DFT results

crystal  space group  system  theory  distance from P to N (the 3rd nearest N among the neighbors of P and of its starting site) [Å]  stretching force constant between P and N (the 3rd nearest N among the neighbors of P and of its starting site) [eV/Å²]  distance from P to N (the 4th nearest N among the neighbors of P and of its starting site) [Å]  stretching force constant between P and N (the 4th nearest N among the neighbors of P and of its starting site) [eV/Å²]
beta-Si$_{3}$N$_{4}$  P6$_{3}$/m  $\mathrm{P_{Si}}$ center, q = -3, P displaced from the lattice site on relaxation, similar to a vacancy–interstitial complex  HSE06  2.80  1.2  3.57  -0.4